formula  space group  theory  result
Sc6FeBi2  No. 189  r²SCAN  reflectance at 450 nm 42 %; reflectance at 550 nm 43 %; reflectance at 633 nm 46 %; reflectance at 650 nm 47 %
Y2PoSe2  No. 71  r²SCAN+rVV10  formation energy per atom -1.9 eV atom⁻¹
Ga2Al  C2/m  r²SCAN  average interband ε₂ between 800 and 2500 nm 68
CrTi5(PO4)6  P1  r²SCAN+U  electron occupation of the 2p subshell per oxygen atom 5.0; barycentre of the filled part of the O 2p band referenced to the valence band edge E_v -5.59 eV
V3(PO4)4  No. 14  r²SCAN+U  formation energy per atom -2.4 eV atom⁻¹
HgZnF5  No. 15  r²SCAN  closest Zn–F contact distance 1.95 Å; closest Hg–F contact distance 2.05 Å
SrAu5  No. 191  r²SCAN  C11 130 GPa; C12 76.9 GPa; C13 89.3 GPa; C33 178 GPa; C44 21.6 GPa
CaCo2GeP  No. 107  r²SCAN  atomic volume 15 Å^3/atom